Simulation summary

When IrPd2Te6 [P-31m] is calculated with MACE-MPA-0 (machine-learned potential), the K0 is 45 GPa.

We ran DD-r2SCANH on ilmenite-type CuVO3 [R-3] and found that its calculated largest eigenvalue gap in the neighborhood of the Fermi level is 1.016 eV and its calculated energy separation between the highest filled and lowest empty states is 1.016 eV.

We ran r2SCAN+rVV10 on tantalum replacing chromium (TaCr) in A15 Cr3Si (1-in-24 replacement) and found that its energy of substitution is 0.40 eV.

We ran TM on UAu2Al2 [Cmme] (remark: not the ground state) and found that its N(E) within ~0.2 eV of EF is 1.133 states/eV per atom, its spin polarization ratio near the Fermi energy is 51.70 % and its largest local magnetic moment (spin contribution) is 2.398 μB.

We ran PBEsol on hafnium replacing molybdenum (Hf_{Mo}) in V2MoCr [Fm-3m] (1-in-8 replacement) and found that its N(E) within ~0.4 eV of EF is 1.045 states/eV per atom.

We ran LDA on the neutral silver vacancy (VAg) in Mg4Ag3 [R-3] (supercell of 28 atoms) (remark: doubtful) and found that its N(E) within ~0.4 eV of EF is 0.336 states/eV per atom.

When F substituting for N in NbMoN2 [P63/mmc] (25% F) is calculated with PBEsol, the N(E) within ~0.4 eV of EF is 0.386 states/eV per atom.

When arsenic replacing selenium (AsSe) in Cd3SeTe2 [Cc] (1-in-6 replacement) is calculated with PET-OMat-S (machine-learned potential), the energy of substitution is 1.43 eV.